Simulation summary

Calculations on the aqueous reaction between HF and SiF₃-CH₂CH₂SiH₃ (a cluster analogue of SiC or SiCO) that breaks the Si–C linkage (3 additional explicit water molecules, 1 M etchant, associative mechanism) with LC-ωPBE-D3(BJ)/SMD//B3LYP-D4 (remark: this method missed its lab check; the change with temperature is unreliable) yield a log10 of the Eyring rate per bond in s⁻¹ (80 °C, 1 mol/L of etchant) of -8.8.

With DFT-r2SCAN, we obtain for a complex of interstitial H and a Zr dopant on a La site (Hᵢ–Zr_La) in hexagonal lanthanum oxide (charge 0, C1 but nearly Cs symmetry, local vibrational mode: the 3rd highest of 5) (remark: the structure may be metastable in r2SCAN) a share of the mode's kinetic energy (on the defect's H) of 0.89, a share of the mode's kinetic energy (on an O 2.55 Å from the defect's H) of 0.02, a share of the mode's kinetic energy (on an O 2.54 Å from the defect's H) of 0.02 and an angle of the motion from the c axis (for the defect's H) of 3 degrees.